{"formula": "Ba2CaZn3O3S3", "sg": "R3", "case": "-3% biaxial strain in the (0001) plane", "xc": "MACE-MPA-0 (machine-learned potential)", "average volume per atom [Å^3/atom]": 19.8}
{"formula": "Ti2N2O", "sg": "I4/mmm", "xc": "WC", "average volume per atom [Å^3/atom]": 14.1}
{"formula": "ScGaWO6", "sg": "P-31c", "xc": "MACE-MPA-0+D3(BJ) (machine-learned potential)", "lowest zone-centre optic mode frequency (negative when imaginary) [cm-1]": 71.62}
{"formula": "SrYNO", "sg": "P4/mmm", "xc": "DFT-PBEsol", "lowest zone-centre optic mode frequency (negative when imaginary) [cm-1]": -182.1}
{"formula": "potassium cadmium tin sulfide (K2CdSnS4)", "sg": "I-42m", "xc": "DFT-r2SCAN", "a-axis length [Å]": 7.802, "lattice parameter c [Å]": 6.762, "ρ [g/cm^3]": 3.530, "mean nearest-neighbour (NN) spacing [Å]": 2.660, "smallest first-neighbour distance of tin [Å]": 2.418, "distance from Sn to its farthest first-shell neighbor [Å]": 2.418, "expt.": "K2CdSnS4 (monoclinic): density 3.209 g/cm³ (calculated from lattice parameters, X-ray)"}
{"formula": "ScSeF", "sg": "C2/m", "case": "+2.25% biaxial strain in the (001) plane", "xc": "HSE06+D3", "remark": "without LO-TO splitting", "highest phonon wavenumber at q = 0 (without LO–TO splitting) [cm-1]": 372}
{"formula": "Ti-Mo-Al compound TiMo2Al", "sg": "F-43m", "xc": "DFT-HSE06", "density of states within about 0.2 eV of the Fermi energy [states/eV per atom]": 0.852, "average v_F [10⁵ m/s]": 3.078}
{"formula": "Mg3InN3", "sg": "P4/mmm", "xc": "DFT-HSE06", "lowest zone-centre optic mode frequency (negative when imaginary) [cm-1]": 102.4}
{"formula": "LiSrCuClF5", "sg": "P1", "xc": "DFT-r2SCAN", "E_form [eV/atom]": -2.67}
{"formula": "Ba2NiN2", "sg": "Fmmm", "xc": "DFT-r2SCAN", "net spin moment [μ_B/atom]": 0.00}
{"formula": "HgSc4As4Se", "sg": "R3m", "case": "+1.5% uniaxial strain along [11-20]", "xc": "DFT-r2SCAN", "strain energy E_s [meV/atom]": 0.547, "longitudinal stress in uniaxial tension (+) or compression (−) [GPa]": 0.399}
{"formula": "YFe2GeSi", "sg": "I4mm", "case": "+0.75% biaxial strain in the (001) plane", "xc": "DFT-HSE06", "remark": "doubtful: the run may have ended in a false, metastable or unconverged electronic or spin state; without LO-TO splitting", "highest phonon wavenumber at q = 0 (without LO–TO splitting) [cm-1]": 330}